C28H20N4O10 [P-1]
functional: DFT-HSE06
theoretical Eg^dir: 1.60 eV
theoretical Eg (with SOC): 1.58 eV

monoclinic Na₃MoN₃ [No. 9]
functional: DFT-HSE06
theoretical Eg^dir: 2.52 eV
theoretical Eg (with SOC): 2.52 eV